| crystal | case | method | remark | core-level Ga 2p3/2 binding energy (from the vacuum level of the adsorbate-free surface, calibrated to one measured line) [eV] |
|---|---|---|---|---|
| clean amorphous InGaZnO$_{4}$ | surface Ga atom (bonded to 3 O, and to F of the adsorbate; 1.8 Å below the adsorbate-free surface's top heavy atom) beside reacted XeF2 (split into Xe (on Zn) and 2 × F (on Ga)), coverage 0.86 × 10¹⁴ cm⁻² | PBEsol ΔSCF on r²SCAN+rVV10 geometries | its lab check passed, but had no case like this; one small patch, and a learned potential made the glass; its calibration, in a metal, may not carry over; other products may be lower | 1123.23 |